Within r²SCAN, the Ta-Ni-Pt compound TaNiPt<sub>2</sub> (I4/mmm, tetragonal) is found to have a magnetic moment per atom of 0.00 μ_B/atom.